orthorhombic Pt5Co3 in No. 65, (221) facet / RPBE / adsorption energy of intact O2 (RPBE): -0.80 eV